First-principles data

HSE06 predicts that CeNiBr6 (P-31m) has a calculated energy gap of 2.27 eV.
r2SCAN predicts that ZrTi<sub>2</sub>B<sub>6</sub> (P6/mmm) has a modulus of the titanium nuclear quadrupole coupling e²Qq/h of 14.9 MHz, a highest ν<sub>NQR</sub>(Ti) of 3.19 MHz, a principal EFG component V<sub>zz</sub> at the B site of -0.37 ×10²¹ V/m², a quadrupole asymmetry parameter for boron of 0.43, a modulus of the boron nuclear quadrupole coupling e²Qq/h of 0.367 MHz and a highest ν<sub>NQR</sub>(B) of 0.189 MHz.
r2SCAN+rVV10 predicts that C<sub>12</sub>H<sub>20</sub>Cl<sub>2</sub>ORuS (P-1) has an energy spacing of the two uppermost valence bands of 0.03 eV.
r2SCAN+U predicts that Mn<sub>3</sub>Cr<sub>3</sub>V<sub>2</sub>O<sub>16</sub> (P1) has a hole effective mass m<sub>h</sub>* at 12° from the b* axis of 5.1 m₀, a valence-band hole effective mass at an angle of 12° to a of 8.3 m₀ and a hole mass 4° off the c-axis of 20 m₀.